First-principles data

crystal & space group & case & theory & remark & result \\
\hline
CSeY2 & P6_3/mmc & - & r²SCAN+D3(BJ) & - & calculated E_LUMO − E_HOMO 0.185 eV \\
In4Al4P3As5 & Cm & neutral As-on-Al antisite (next to 1 As and 3 P), 32-atom cell & PBEsol & - & calculated widest band gap in the vicinity of the Fermi level 0.284 eV; calculated E_LUMO − E_HOMO 0.284 eV \\
NiCu & I41/amd & (001) surface, 12.2 Å film & EAM (force field) & - & surface energy 2.70 J/m2 \\
Co4S3Sb4Te & P1 & - & r2SCAN & - & formation energy -0.29 eV atom⁻¹ \\
Ge4NiPt2 & R-3m & - & MACE-MPA-0 (machine-learned potential) & without LO-TO splitting & top zone-centre optical mode 229 1/cm \\
tungsten difluoride dioxide & Cc & nanosheet, 2L & rSCAN & - & E_vac − E_CBM 6.80 eV \\
CdO3V & Pnma & - & r²SCAN+D3(BJ) & - & maximum atom-resolved spin moment 0.774 μ_B \\
ilmenite nickel titanate & - & Cu-for-Ni substitution, 12.5% Cu doping & PBEsol & not the ground state; doubtful: the cell isn't fully relaxed & calculated widest band gap in the vicinity of the Fermi level 0.625 eV; calculated E_LUMO − E_HOMO 0.000 eV \\
BaGa4O7 & Pmn2_1 & - & MACE-MPA-0 (machine-learned potential) & - & formation energy -2.22 eV atom⁻¹ \\
Cu2Mo3Ru10W & Imm2 & - & r2SCAN & - & near-Fermi-level density of states (DOS, window half-width ≈ 0.4 eV) 0.744 states/eV per atom; ΔE_mix vs. Amm2 W2Ru5Cu and Amm2 Mo2Ru5Cu -0.133 meV atom⁻¹ \\
(100)-oriented AgAl2CuS4 surface & I-42m & film thickness 5.3 Å & HSE06 & - & calculated direct gap Eg,dir 2.053 eV \\
Fe4PdPt5 & P4/mmm & - & PET-OMat-S (machine-learned potential) & - & B0 186 GPa \\
B2FeOs2Zr & Cmmm & - & MS-B86bl & - & volume per atom 12.2 Å3/atom \\
Ni3PdSc4 & R-3m & - & HSE03 & - & near-Fermi-level density of states (DOS, window half-width ≈ 0.4 eV) 0.557 states/eV per atom \\
TaIrSi & Pnma & Al substituting for Si, 1 in 8 & PBEsol & - & energy of substitution 0.97 eV \\
Au5InGe & P4/mmm & - & PBEsol & - & near-Fermi-level density of states (DOS, window half-width ≈ 0.4 eV) 0.320 states/eV per atom \\
(001)-oriented PPdSr surface & P2_13 & film thickness 12.7 Å & BLYP & - & near-Fermi-level density of states (DOS, window half-width ≈ 0.2 eV) 0.408 states/eV per atom \\
(001)-oriented SrZn surface & Pnma & film thickness 6.2 Å & HSE06 & - & electron work function 2.71 eV \\
strontium iodide & Pbca & Cl-for-I substitution (3-fold site), 1-in-16 replacement & r²SCAN+D3(BJ) & - & energy of substitution -0.80 eV \\
As4GaIn4Sb & Cm & neutral As-site vacancy (site 1 of 4), 30-atom supercell & r2SCAN & - & average outward breathing displacement of the defect's nearest neighbours -0.173 Å; largest host-atom relaxation distance 1.090 Å \\
IrSnZr & P-62c & Au-for-Ir substitution (10-fold site), 1-in-12 replacement & r2SCAN & - & energy of substitution 0.53 eV \\
As5Ca8P & I-4 & neutral native As interstitial, 28-atom supercell, elemental reference states & WC & doubtful: it includes the strain energy of another functional's geometry & E_form 0.29 eV \\
Pt4Sn & C2/c & - & PBEsol & - & near-Fermi-level density of states (DOS, window half-width ≈ 0.4 eV) 0.618 states/eV per atom \\
(100)-oriented anti-K2NiF4-type Br2K4O surface & - & film thickness 10.2 Å & r²SCAN+D4 & - & calculated energy band gap 1.47 eV \\